With r²SCAN+rVV10, we obtain for a surface Cu atom (bonded to O, and to I of the adsorbate; 0.6 Å below the adsorbate-free surface's top heavy atom; one of 2 alike) beside reacted SiH2I2 (split into H2ISi (on Cu and O) and I (on Cu)) on clean Cu2O(111) (surface concentration Γ = 0.81 nm⁻²) (remark: another termination may be more stable; the surface is metastable, as it has a lower form; includes a rearrangement of the slab; other products may be lower) a d(Cu–O) of 1.88 Å and a Cu(surface)-I(adsorbate) bond distance of 2.47 Å.